Task: estimate the rVV10 result for Ni3Pd (Pmmn) (no spin) (remark: doubtful: it includes the strain energy of another functional's geometry).
Answer: energy with respect to the ferromagnetically initialized state 66.18 meV per Ni atom

Task: estimate the DFT (PBE) result for BaNi2PAs (P4mm) (treated as non-magnetic).
Answer: energy with respect to the ferromagnetically initialized state 5.47 meV per Ni atom

Task: estimate the BLYP+U result for NiHgF3 (Pm-3m) (↑↓↑↓ spin stacking of (110) planes) (remark: doubtful: it includes the strain energy of another functional's geometry).
Answer: energy with respect to the ferromagnetically initialized state 9.29 meV per Ni atom

Q: What does DFT-LDA give for Ni (Fm-3m) (no spin) (remark: doubtful: it includes the strain energy of another functional's geometry)?
A: The energy with respect to the ferromagnetically initialized state is 44.60 meV per Ni atom.

Q: What does DFT-LDA give for monoclinic nickel tungsten oxide (treated as non-magnetic) (remark: doubtful: it includes the strain energy of another functional's geometry)?
A: The energy with respect to the ferromagnetically initialized state is 222.2 meV per Ni atom.

Task: estimate the DFT (PBE) result for Ag3CdNiSe4 (P-43m) (↑↓↑↓ spin stacking of (110) planes) (remark: doubtful).
Answer: energy with respect to the ferromagnetically initialized state 13.07 meV per Ni atom

Q: What does DFT-LDA give for dinickel orthosilicate (Fd-3m) (treated as non-magnetic) (remark: doubtful: it includes the strain energy of another functional's geometry)?
A: The energy with respect to the ferromagnetically initialized state is 511.4 meV per Ni atom.

Task: estimate the DFT (PBE) result for PdNi (P-6m2) (no spin).
Answer: energy with respect to the ferromagnetically initialized state 99.77 meV per Ni atom

Task: estimate the SCAN result for LaLuNi2O6 (Imm2) (treated as non-magnetic) (remark: doubtful: it includes the strain energy of another functional's geometry).
Answer: energy with respect to the ferromagnetically initialized state 352.9 meV per Ni atom

Q: What does r2SCAN meta-GGA give for PdPtNi6 (Pmm2) (treated as non-magnetic) (remark: doubtful: it includes the strain energy of another functional's geometry)?
A: The energy with respect to the ferromagnetically initialized state is 129.4 meV per Ni atom.

Q: What does revPBE give for Pd3Ni4 (R3m) (treated as non-magnetic) (remark: doubtful: it includes the strain energy of another functional's geometry)?
A: The energy with respect to the ferromagnetically initialized state is 82.20 meV per Ni atom.

Q: What does DFT (PBEsol) give for PdNiAg2 (Pmmm) (treated as non-magnetic) (remark: doubtful: it includes the strain energy of another functional's geometry)?
A: The energy with respect to the ferromagnetically initialized state is -2.87 meV per Ni atom.

Q: What does DFT (PBE) give for Y3NiAlS7 (P6_3) (treated as non-magnetic)?
A: The energy with respect to the ferromagnetically initialized state is 207.1 meV per Ni atom.

Q: What does PW91+U give for ZnCdNi4O8 (F-43m) (treated as non-magnetic)?
A: The energy with respect to the ferromagnetically initialized state is 930.7 meV per Ni atom.

Task: estimate the optB88-vdW result for Ni3SO6 (R3) (treated as non-magnetic) (remark: doubtful: it includes the strain energy of another functional's geometry).
Answer: energy with respect to the ferromagnetically initialized state 117.0 meV per Ni atom

Task: estimate the r²SCAN+rVV10 result for L10 NiAu (↑↓↑↓ spin stacking of (001) planes) (remark: doubtful: it includes the strain energy of another functional's geometry).
Answer: energy with respect to the ferromagnetically initialized state 24.68 meV per Ni atom

Q: What does r²SCAN0 give for nickel tantalate (P4_2/mnm) (treated as non-magnetic) (remark: doubtful: it includes the strain energy of another functional's geometry)?
A: The energy with respect to the ferromagnetically initialized state is 2887 meV per Ni atom.

Q: What does TPSS give for Pd2NiCd (Pmm2) (treated as non-magnetic) (remark: doubtful: it includes the strain energy of another functional's geometry)?
A: The energy with respect to the ferromagnetically initialized state is 6.87 meV per Ni atom.

Q: What does AM05 give for PtNi6 (C2/m) (treated as non-magnetic) (remark: doubtful: it includes the strain energy of another functional's geometry)?
A: The energy with respect to the ferromagnetically initialized state is 39.80 meV per Ni atom.